DFT results

When a Zn atom (bonded to 4 O; 3.28 Å from the defect) at an O vacancy holding two H (charge +2; as one H on metal and a hydroxyl; the missing O was bonded to 2 In and 2 Zn; nearest metals Zn at 1.9 Å, Zn at 1.9 Å, In at 2.6 Å, In at 2.9 Å and Zn at 3.3 Å) in amorphous In-Zn oxide (In:Zn = 1:5) is calculated with r2SCAN (remark: not checked against measurements; a learned potential made the glass; without the cell's charged background, about 0.2 eV higher per unit of positive charge; with the core hole its sign may differ), the initial-state Zn 1s binding-energy shift (relative to its element's mean in the defect-free film) is -0.14 eV and the initial-state Zn 1s binding-energy shift (relative to the same atom without the defect) is -0.11 eV.
We ran r2SCAN on a Zn atom (bonded to 4 O; to 5 O without the defect; 3.62 Å from the defect) at an O vacancy (charge +2; the missing O was bonded to 2 In and 1 Zn; nearest metals In at 1.7 Å, In at 2.4 Å, Zn at 2.8 Å, Ga at 3.1 Å and Zn at 3.5 Å) in a-InGaZnO (In:Ga:Zn = 2:1:2) (remark: not checked against measurements; a learned potential made the glass; without the cell's charged background, about 0.2 eV higher per unit of positive charge; with the core hole its sign may differ) and found that its initial-state Zn 1s binding-energy shift (relative to its element's mean in the defect-free film) is 0.38 eV and its initial-state Zn 1s binding-energy shift (relative to the same atom without the defect) is 0.07 eV.
When a Zn atom (neighbours O at 1.90, 1.95, 1.96 and 2.05 Å; nearest metal Ga at 2.79 Å; 2.31 Å from the defect) at an O vacancy (charge +2; the missing O was bonded to 1 In, 2 Ga and 1 Zn; nearest metals In at 2.1 Å, Zn at 2.3 Å, Ga at 2.4 Å, Ga at 2.4 Å and In at 2.8 Å) in a-InGaZnO (In:Ga:Zn = 1:3:2) is calculated with r2SCAN (remark: not checked against measurements; a learned potential made the glass; without the cell's charged background, about 0.2 eV higher per unit of positive charge; with the core hole its sign may differ), the initial-state Zn 1s binding-energy shift (relative to its element's mean in the defect-free film) is 0.30 eV and the initial-state Zn 1s binding-energy shift (relative to the same atom without the defect) is 0.53 eV.
When a Zn atom (bonded to 4 O; 3.17 Å from the defect) at interstitial H (charge +1; as a hydroxyl; nearest metals Zn at 2.5 Å, In at 2.6 Å, In at 2.6 Å, In at 3.0 Å and Zn at 3.2 Å) in amorphous indium-zinc oxide (5:1 In:Zn) is calculated with r2SCAN (remark: not checked against measurements; a learned potential made the glass; without the cell's charged background, about 0.2 eV higher per unit of positive charge; with the core hole its sign may differ), the initial-state Zn 1s binding-energy shift (relative to its element's mean in the defect-free film) is -0.07 eV and the initial-state Zn 1s binding-energy shift (relative to the same atom without the defect) is 0.06 eV.
When a Zn atom (neighbours O at 1.93, 1.96, 1.97 and 2.05 Å; nearest metal Zn at 3.08 Å; 2.43 Å from the defect) at interstitial H (charge +1; as a hydroxyl; nearest metals Zn at 2.4 Å, Zn at 2.5 Å, Zn at 2.6 Å, Zn at 2.7 Å and In at 2.7 Å) in amorphous In-Zn oxide (In:Zn = 1:2) is calculated with r2SCAN (remark: not checked against measurements; a learned potential made the glass; without the cell's charged background, about 0.2 eV higher per unit of positive charge; with the core hole its sign may differ), the initial-state Zn 1s binding-energy shift (relative to its element's mean in the defect-free film) is 0.05 eV and the initial-state Zn 1s binding-energy shift (relative to the same atom without the defect) is 0.29 eV.
We ran r2SCAN on a Zn atom (bonded to 4 O; 3.76 Å from the defect) at an O vacancy with one H 2.1 Å away (charge -1; as H on metal; the missing O was bonded to 2 Ga and 1 Zn; the metals nearest to the vacant site are Ga at 1.4 Å, Ga at 1.4 Å, Zn at 2.1 Å, In at 3.1 Å and Zn at 3.1 Å) in amorphous In-Ga-Zn oxide (In:Ga:Zn = 1:1:2) (remark: not checked against measurements; a learned potential made the glass; metals trap two of the electrons, and in HSE06 such forms are almost never as stable as charge +1; without the cell's charged background, about 0.2 eV higher per unit of positive charge; with the core hole its sign may differ) and found that its initial-state Zn 1s binding-energy shift (relative to its element's mean in the defect-free film) is -0.39 eV and its initial-state Zn 1s binding-energy shift (relative to the same atom without the defect) is -0.27 eV.
We ran r2SCAN on a Zn atom (bonded to 4 O; 2.45 Å from the defect) at interstitial H (charge -1; as a hydroxyl; nearest metals Ga at 2.4 Å, Zn at 2.4 Å, Zn at 2.5 Å, Ga at 3.0 Å and Ga at 3.4 Å) in amorphous Ga-Zn oxide (Ga:Zn = 2:1) (remark: not checked against measurements; a learned potential made the glass; metals trap two of the electrons; includes a lasting rearrangement of the glass; without the cell's charged background, about 0.2 eV higher per unit of positive charge; with the core hole its sign may differ) and found that its initial-state Zn 1s binding-energy shift (relative to its element's mean in the defect-free film) is 0.17 eV and its initial-state Zn 1s binding-energy shift (relative to the same atom without the defect) is 0.40 eV.
When a Zn atom (with a share of the trapped electrons; neighbours O at 2.02, 2.05 and 2.19 Å; nearest metal Zn at 2.45 Å; 3.25 Å from the defect) at an O vacancy holding one H (charge -1; as H on metal; the missing O was bonded to 2 Ga and 1 Zn; nearest metals Ga at 1.6 Å, Zn at 2.0 Å, Ga at 2.9 Å, Zn at 3.0 Å and Zn at 3.3 Å) in amorphous gallium-zinc oxide (1:5 Ga:Zn) is calculated with r2SCAN (remark: not checked against measurements; a learned potential made the glass; metals trap two of the electrons, and in HSE06 such forms are almost never as stable as charge +1; without the cell's charged background, about 0.2 eV higher per unit of positive charge; with the core hole its sign may differ), the initial-state Zn 1s binding-energy shift (relative to its element's mean in the defect-free film) is 0.56 eV and the initial-state Zn 1s binding-energy shift (relative to the same atom without the defect) is 0.43 eV.
We ran r2SCAN on a Zn atom (neighbours O at 1.89, 2.00, 2.02 and 2.06 Å; nearest metal In at 2.98 Å; 3.1 Å from the defect) at an O vacancy (charge +2; the missing O was bonded to 2 In and 1 Ga; nearest metals In at 2.0 Å, Ga at 2.1 Å, In at 2.7 Å, Zn at 3.1 Å and Ga at 3.1 Å) in a-InGaZnO (In:Ga:Zn = 4:1:1) (remark: not checked against measurements; a learned potential made the glass; without the cell's charged background, about 0.2 eV higher per unit of positive charge; with the core hole its sign may differ) and found that its initial-state Zn 1s binding-energy shift (relative to its element's mean in the defect-free film) is 0.31 eV and its initial-state Zn 1s binding-energy shift (relative to the same atom without the defect) is 0.38 eV.
When a Zn atom (bonded to 4 O; 3.72 Å from the defect) at an O vacancy holding two H (charge +2; as one H on metal and a hydroxyl; the missing O was bonded to 3 In and 1 Zn; nearest metals Zn at 1.8 Å, In at 2.2 Å, In at 2.3 Å, In at 2.8 Å and In at 3.0 Å) in amorphous indium-zinc oxide (1:1 In:Zn) is calculated with r2SCAN (remark: not checked against measurements; a learned potential made the glass; without the cell's charged background, about 0.2 eV higher per unit of positive charge; with the core hole its sign may differ), the initial-state Zn 1s binding-energy shift (relative to its element's mean in the defect-free film) is 0.19 eV and the initial-state Zn 1s binding-energy shift (relative to the same atom without the defect) is 0.33 eV.
When a Zn atom (bonded to 4 O; 3.52 Å from the defect) at an O vacancy (charge +2; the missing O was bonded to 1 Ga and 3 Zn; nearest metals Zn at 2.0 Å, Zn at 2.1 Å, Zn at 2.1 Å, Ga at 2.5 Å and Zn at 3.2 Å) in a-InGaZnO (In:Ga:Zn = 1:3:6) is calculated with r2SCAN (remark: not checked against measurements; a learned potential made the glass; without the cell's charged background, about 0.2 eV higher per unit of positive charge; with the core hole its sign may differ), the initial-state Zn 1s binding-energy shift (relative to its element's mean in the defect-free film) is -0.04 eV and the initial-state Zn 1s binding-energy shift (relative to the same atom without the defect) is 0.01 eV.
When a Zn atom (bonded to 4 O; 2.84 Å from the defect) at an O vacancy with one H 2.5 Å away (charge -1; as H on metal; the missing O was bonded to 1 In and 3 Zn; the metals nearest to the vacant site are Zn at 1.5 Å, Zn at 1.7 Å, In at 2.1 Å, Zn at 2.1 Å and Zn at 3.1 Å) in amorphous indium-zinc oxide (1:3 In:Zn) is calculated with r2SCAN (remark: not checked against measurements; a learned potential made the glass; it may ionize in a larger cell; metals trap two of the electrons, and in HSE06 such forms are almost never as stable as charge +1; without the cell's charged background, about 0.2 eV higher per unit of positive charge; with the core hole its sign may differ), the initial-state Zn 1s binding-energy shift (relative to its element's mean in the defect-free film) is 0.22 eV and the initial-state Zn 1s binding-energy shift (relative to the same atom without the defect) is 0.02 eV.
We ran r2SCAN on a Zn atom (bonded to 4 O; 3.63 Å from the defect) at an O vacancy holding two H (charge +2; as one H on metal and a hydroxyl; the missing O was bonded to 2 Ga and 1 Zn; nearest metals Ga at 1.9 Å, Ga at 1.9 Å, Ga at 2.9 Å, Zn at 3.0 Å and Zn at 3.3 Å) in amorphous gallium-zinc oxide (1:2 Ga:Zn) (remark: not checked against measurements; a learned potential made the glass; without the cell's charged background, about 0.2 eV higher per unit of positive charge; with the core hole its sign may differ) and found that its initial-state Zn 1s binding-energy shift (relative to its element's mean in the defect-free film) is 0.10 eV and its initial-state Zn 1s binding-energy shift (relative to the same atom without the defect) is 0.12 eV.
When a Zn atom (bonded to 4 O; 2.93 Å from the defect) at interstitial H (charge -1; as a hydroxyl; nearest metals Zn at 2.5 Å, Ga at 2.6 Å, Ga at 2.6 Å, Zn at 2.7 Å and Zn at 2.9 Å) in amorphous gallium-zinc oxide (1:1 Ga:Zn) is calculated with r2SCAN (remark: not checked against measurements; a learned potential made the glass; metals trap two of the electrons; without the cell's charged background, about 0.2 eV higher per unit of positive charge; with the core hole its sign may differ), the initial-state Zn 1s binding-energy shift (relative to its element's mean in the defect-free film) is -0.14 eV and the initial-state Zn 1s binding-energy shift (relative to the same atom without the defect) is -0.14 eV.
When a Zn atom (bonded to 4 O; 3.37 Å from the defect) at interstitial H (charge -1; as H on metal; nearest metals In at 1.8 Å, In at 1.9 Å, Zn at 2.7 Å, Zn at 3.4 Å and In at 3.4 Å) in amorphous In-Ga-Zn oxide (In:Ga:Zn = 5:1:3) is calculated with r2SCAN (remark: not checked against measurements; a learned potential made the glass; usually not the lowest form at this charge; includes a lasting rearrangement of the glass; without the cell's charged background, about 0.2 eV higher per unit of positive charge; with the core hole its sign may differ), the initial-state Zn 1s binding-energy shift (relative to its element's mean in the defect-free film) is 0.03 eV and the initial-state Zn 1s binding-energy shift (relative to the same atom without the defect) is -0.39 eV.
We ran r2SCAN on a Zn atom (bonded to 4 O; 3.41 Å from the defect) at an O vacancy (charge +2; the missing O was bonded to 3 In and 1 Zn; nearest metals In at 2.1 Å, In at 2.4 Å, In at 2.7 Å, Zn at 2.8 Å and Zn at 3.4 Å) in amorphous In-Ga-Zn oxide (In:Ga:Zn = 2:1:3) (remark: not checked against measurements; a learned potential made the glass; includes a lasting rearrangement of the glass; without the cell's charged background, about 0.2 eV higher per unit of positive charge; with the core hole its sign may differ) and found that its initial-state Zn 1s binding-energy shift (relative to its element's mean in the defect-free film) is -0.01 eV and its initial-state Zn 1s binding-energy shift (relative to the same atom without the defect) is -0.20 eV.